Formula, Space group, Case, Functional, Remark, Result, observed
AlInGa2O6, R3, -, MACE-MPA-0 (machine-learned potential), -, shear sound speed (polycrystalline) 3.704 km/s; ΘD (elastic) 564.8 K, -
ZrCe3O8, Pm-3m, -, r2SCAN, -, bulk modulus 206 GPa, -
K9Te3H2F, P-3m1, "chlorine dopant on a tellurium site (Cl_{Te}) (site 2 of 2), 1 in 6", HSE06@PBE, -, calculated largest energy gap near the Fermi level 2.303 eV; calculated energy separation between the highest filled and lowest empty states 0.987 eV; total magnetization of the cell 1 Bohr magnetons; maximum local spin moment 0.017 Bohr magnetons, -
B1 rubidium chloride, -, "(001)-oriented surface, 9.8 Å film", PBEsol, -, ⟨dNN⟩ 3.251 Å; height difference between the highest and lowest nuclei in the film 6.520 Å; minimum interatomic distance 3.241 Å, -
VWO4, Cmmm, "(010)-oriented surface, 13.7 Å film", WC, -, work function Φ 5.14 eV, -
Pb3SSeTe, I4mm, -, PBEsol, doubtful: the gap is so narrow that the bands may be inverted, CBM effective mass 0.50 m₀, -
Ni3PdSi4, Pm, -, PBEsol, -, "lattice parameter along the a axis 5.206 Å; b-axis length 3.393 Å; cell parameter along the c axis 5.668 Å; ∠(a, c) of the conventional cell 90.29 degrees", -
SnIn3Au2, R3m, -, PBEsol, -, lattice parameter along the a axis 4.639 Å; cell parameter along the c axis 22.85 Å, -
Nb2TaN3, P-62m, "(10-10)-oriented surface, 8.9 Å film", r²SCAN+rVV10, -, work function Φ 4.08 eV, -
AlB2-type TiB2, P6/mmm, "neutral B vacancy, 24-atom cell, Ti-rich", MACE-MPA-0 (machine-learned potential), -, E_f 1.18 eV, -
Au2AgSn, P-6m2, -, MACE-MPA-0 (machine-learned potential), -, heat of formation -0.03 eV atom⁻¹, -
Pb2HfTiO6, Pmm2, "neutral O vacancy (next to 1 Hf and 1 Ti), 40-atom cell", HSE06, -, calculated largest energy gap near the Fermi level 1.670 eV; calculated energy separation between the highest filled and lowest empty states 1.604 eV, -
rutile-type silica, -, "(100)-oriented surface, 4.2 Å film", vdW-DF-cx, -, IP 9.00 eV, SiO2 (amorphous): ionisation energy 9.4 eV
ReMoS2Se2, P2_1/m, "two-dimensional crystal, 2 layers", LDA, -, average DOS within approximately ±0.2 eV of the Fermi level 0.439 states/eV per atom, -
ReMoS4, Pmmn, "two-dimensional crystal, 1 layer", PBE+D3(BJ), -, average DOS within approximately ±0.2 eV of the Fermi level 0.505 states/eV per atom, -
zincblende Sn0.5Ge0.5, -, "(110)-oriented surface, 10.8 Å film, hydrogen-capped", r2SCAN, -, IP 4.55 eV, -